an O vacancy near the interface of amorphous SiO2 on β-Ga2O3(-201), 5.1 Å into the amorphous SiO2 from interface 1, total charge 0, reaction: Si-Si + a free H atom → Si• + H-Si, or a bridge of H by RPBE (remark: one path at one site in one model; not checked against measurements) -> transition-state energy relative to the neutral site plus a free H atom 0.34 eV, E_fin relative to the isolated neutral site and a free H atom -0.85 eV
O vacancy near the interface of SiO2 on the polar faces of GaN, 6.1 Å into the amorphous SiO2 from interface 1, the Ga face, (0001), of GaN against SiO2, total charge 0, reaction: Si-Si + a free H atom → Si• + H-Si, or a bridge of H by LC-ωPBE (remark: one path at one site in one model; not checked against measurements) -> transition-state energy relative to the neutral site plus a free H atom 0.09 eV, E_fin relative to the isolated neutral site and a free H atom -2.04 eV
V_O near the interfaces of SiO2 on the two polar faces of 4H-SiC, 3.5 Å into the amorphous SiO2 from interface 1, the Si face, (0001), of 4H-SiC against SiO2, total charge 0, reaction: Si-Si + a free H atom → Si• + H-Si, or a bridge of H by RPBE (remark: one path at one site in one model; not checked against measurements) -> transition-state energy relative to the neutral site plus a free H atom 0.62 eV